Formula & Space group & Case & Functional & Remark & Result \\
\hline
4H-SiC & - & Be on the Si site, minimum-energy configuration at every charge state & r²SCAN & not checked against measurements & lowest principal value of the defect elastic dipole, q = -1, Fermi energy at the valence-band maximum (expansion positive) -3.8 eV; intermediate principal component of the defect elastic dipole in charge state -1, Fermi energy at the valence-band maximum, positive for a defect that expands the host -0.8 eV; P$_1$ in the -1 charge state for E$_F$ = E$_v$ (elastic dipole principal values ordered P$_1$ ≥ P$_2$ ≥ P$_3$, positive for dilatation of the crystal) 3.4 eV \\
rutile SnO$_2$ & P4$_2$/mnm & Ga on the Sn site next to the H interstitial, minimum-energy configuration at every charge state & HSE06 & the supercell may bias an open shell's anisotropy; not checked against measurements & lowest principal value of the defect elastic dipole, q = +1, Fermi energy at the valence-band maximum (expansion positive) -3.7 eV; intermediate principal component of the defect elastic dipole in charge state +1, Fermi energy at the valence-band maximum, positive for a defect that expands the host -1.8 eV; P$_1$ in the +1 charge state for E$_F$ = E$_v$ (elastic dipole principal values ordered P$_1$ ≥ P$_2$ ≥ P$_3$, positive for dilatation of the crystal) 1.1 eV \\
AlN & - & As interstitial, most stable configuration on the diffusion path & HSE06 & a rival form or path lies close; not checked against measurements & lowest principal value of the defect elastic dipole, q = -1, Fermi energy at the valence-band maximum (expansion positive) 23.7 eV; intermediate principal component of the defect elastic dipole in charge state -1, Fermi energy at the valence-band maximum, positive for a defect that expands the host 34.4 eV; P$_1$ in the -1 charge state for E$_F$ = E$_v$ (elastic dipole principal values ordered P$_1$ ≥ P$_2$ ≥ P$_3$, positive for dilatation of the crystal) 37.5 eV \\
Au & Fm-3m & Ru on Au's site next to a vacancy of Au, in the lowest form on its migration path & r²SCAN & a rival form or path lies close; the same calculation in PBEsol missed its lab check & lowest eigenvalue of the elastic dipole tensor (positive for lattice expansion) -10.1 eV; second-largest principal component of the elastic dipole tensor (positive if the defect expands the lattice) -9.8 eV; largest principal value of the elastic dipole tensor (positive for lattice expansion) -9.8 eV \\
rutile GeO2 & P42/mnm & As on Ge's site next to a vacancy of O, in its lowest form at each charge & HSE06 & not checked against measurements & lowest principal value of the defect elastic dipole, q = +1, Fermi energy at the valence-band maximum (expansion positive) -1.0 eV; intermediate principal component of the defect elastic dipole in charge state +1, Fermi energy at the valence-band maximum, positive for a defect that expands the host 3.2 eV; P$_1$ in the +1 charge state for E$_F$ = E$_v$ (elastic dipole principal values ordered P$_1$ ≥ P$_2$ ≥ P$_3$, positive for dilatation of the crystal) 14.4 eV \\
α-Al2O3 & R-3c & Si on Al's site next to interstitial H, in its lowest form at each charge & DD-r2SCAN & the supercell may bias an open shell's anisotropy; not checked against measurements & lowest principal value of the defect elastic dipole, q = -1, Fermi energy at the valence-band maximum (expansion positive) 9.8 eV; intermediate principal component of the defect elastic dipole in charge state -1, Fermi energy at the valence-band maximum, positive for a defect that expands the host 21.2 eV; P$_1$ in the -1 charge state for E$_F$ = E$_v$ (elastic dipole principal values ordered P$_1$ ≥ P$_2$ ≥ P$_3$, positive for dilatation of the crystal) 21.2 eV \\
C54 TiSi$_2$ & Fddd & Ti monovacancy & r²SCAN & not checked against measurements & lowest eigenvalue of the elastic dipole tensor (positive for lattice expansion) -5.5 eV; second-largest principal component of the elastic dipole tensor (positive if the defect expands the lattice) -1.8 eV; largest principal value of the elastic dipole tensor (positive for lattice expansion) -1.7 eV \\
hcp Ru & P63/mmc & Ag on Ru's site & r²SCAN & the same calculation in PBEsol missed its lab check & lowest eigenvalue of the elastic dipole tensor (positive for lattice expansion) 5.5 eV; second-largest principal component of the elastic dipole tensor (positive if the defect expands the lattice) 5.5 eV; largest principal value of the elastic dipole tensor (positive for lattice expansion) 8.2 eV \\